Compound; Space group; Method; Result
Ca2Ti7O16; R-3; DFT-r2SCAN; "rms displacement along one axis at 0 K (Ca) 0.046 Å; rms displacement along one axis at 0 K (Ti) 0.040 Å; rms displacement along one axis at 0 K (O) 0.054 Å"
RhSb; Pnma; DFT-r2SCAN; "rms displacement along one axis at 0 K (Rh) 0.037 Å; rms displacement along one axis at 0 K (Sb) 0.033 Å"
EuTaO4; P2/c; DFT-r2SCAN; "rms displacement along one axis at 0 K (Eu) 0.030 Å; rms displacement along one axis at 0 K (Ta) 0.027 Å; rms displacement along one axis at 0 K (O) 0.055 Å"
Ba3Bi2(PO4)4; C2/c; DFT-r2SCAN; "rms displacement along one axis at 0 K (Ba) 0.039 Å; rms displacement along one axis at 0 K (Bi) 0.034 Å; rms displacement along one axis at 0 K (P) 0.043 Å; rms displacement along one axis at 0 K (O) 0.064 Å"
Bi2O2(SO4); C2/c; DFT-r2SCAN; "rms displacement along one axis at 0 K (Bi) 0.033 Å; rms displacement along one axis at 0 K (S) 0.042 Å; rms displacement along one axis at 0 K (O) 0.063 Å"
Cs2Ag2ThSe4; C2/m; r2SCAN+rVV10; "rms displacement along one axis at 0 K (Cs) 0.047 Å; rms displacement along one axis at 0 K (Ag) 0.050 Å; rms displacement along one axis at 0 K (Th) 0.032 Å; rms displacement along one axis at 0 K (Se) 0.045 Å"
K4CoO4; P4_2/nmc; r2SCAN+U; "rms displacement along one axis at 0 K (K) 0.062 Å; rms displacement along one axis at 0 K (Co) 0.043 Å; rms displacement along one axis at 0 K (O) 0.069 Å"
Ti2VO6; Pnnm; r2SCAN+U; "rms displacement along one axis at 0 K (Ti) 0.041 Å; rms displacement along one axis at 0 K (V) 0.042 Å; rms displacement along one axis at 0 K (O) 0.053 Å"
MnGaB; Cmmm; DFT-r2SCAN; "rms displacement along one axis at 0 K (Mn) 0.038 Å; rms displacement along one axis at 0 K (Ga) 0.044 Å; rms displacement along one axis at 0 K (B) 0.055 Å"
YAlC; Cmcm; r2SCAN+rVV10; "rms displacement along one axis at 0 K (Y) 0.035 Å; rms displacement along one axis at 0 K (Al) 0.049 Å; rms displacement along one axis at 0 K (C) 0.056 Å"
Mg3Al14O24; Cm; DFT-r2SCAN; "rms displacement along one axis at 0 K (Mg) 0.047 Å; rms displacement along one axis at 0 K (Al) 0.042 Å; rms displacement along one axis at 0 K (O) 0.049 Å"
rhombohedral alite (Ca3SiO5); -; DFT-r2SCAN; "rms displacement along one axis at 0 K (Ca) 0.047 Å; rms displacement along one axis at 0 K (Si) 0.041 Å; rms displacement along one axis at 0 K (O) 0.060 Å"
Ba4PtO6; R-3c; DFT-r2SCAN; "rms displacement along one axis at 0 K (Ba) 0.037 Å; rms displacement along one axis at 0 K (Pt) 0.027 Å; rms displacement along one axis at 0 K (O) 0.060 Å"
SrLaAgTe2Se; Cmcm; r2SCAN+rVV10; "rms displacement along one axis at 0 K (Ag) 0.047 Å; rms displacement along one axis at 0 K (Sr) 0.049 Å; rms displacement along one axis at 0 K (La) 0.037 Å; rms displacement along one axis at 0 K (Te) 0.040 Å; rms displacement along one axis at 0 K (Se) 0.044 Å"
RbSmTe2; R-3m; r2SCAN+rVV10; "rms displacement along one axis at 0 K (Rb) 0.053 Å; rms displacement along one axis at 0 K (Sm) 0.039 Å; rms displacement along one axis at 0 K (Te) 0.041 Å"
half-Heusler TiIrAs; -; DFT-r2SCAN; "rms displacement along one axis at 0 K (Ti) 0.038 Å; rms displacement along one axis at 0 K (Ir) 0.028 Å; rms displacement along one axis at 0 K (As) 0.036 Å"
RbNdW2O8; C2/c; DFT-r2SCAN; "rms displacement along one axis at 0 K (Rb) 0.048 Å; rms displacement along one axis at 0 K (Nd) 0.031 Å; rms displacement along one axis at 0 K (W) 0.028 Å; rms displacement along one axis at 0 K (O) 0.057 Å"
NbNiGa; F-43m; DFT-r2SCAN; "rms displacement along one axis at 0 K (Nb) 0.032 Å; rms displacement along one axis at 0 K (Ni) 0.037 Å; rms displacement along one axis at 0 K (Ga) 0.038 Å"
CsSbF6; R-3; DFT-r2SCAN; "rms displacement along one axis at 0 K (Cs) 0.051 Å; rms displacement along one axis at 0 K (Sb) 0.044 Å; rms displacement along one axis at 0 K (F) 0.079 Å"
Nb5Ge3; I4/mcm; DFT-r2SCAN; "rms displacement along one axis at 0 K (Nb) 0.033 Å; rms displacement along one axis at 0 K (Ge) 0.035 Å"
Mg2NiTa2O8; C2/c; r2SCAN+U; "rms displacement along one axis at 0 K (Mg) 0.050 Å; rms displacement along one axis at 0 K (Ni) 0.040 Å; rms displacement along one axis at 0 K (Ta) 0.027 Å; rms displacement along one axis at 0 K (O) 0.053 Å"
Ni2SiO4; Pnma; r2SCAN+U; "rms displacement along one axis at 0 K (Ni) 0.039 Å; rms displacement along one axis at 0 K (Si) 0.040 Å; rms displacement along one axis at 0 K (O) 0.052 Å"
ZnPdGaO4; C2/m; DFT-r2SCAN; "rms displacement along one axis at 0 K (Zn) 0.041 Å; rms displacement along one axis at 0 K (Pd) 0.031 Å; rms displacement along one axis at 0 K (Ga) 0.037 Å; rms displacement along one axis at 0 K (O) 0.053 Å"
LaMg2VN4; Pmn21; DFT-r2SCAN; "rms displacement along one axis at 0 K (La) 0.036 Å; rms displacement along one axis at 0 K (Mg) 0.052 Å; rms displacement along one axis at 0 K (V) 0.036 Å; rms displacement along one axis at 0 K (N) 0.057 Å"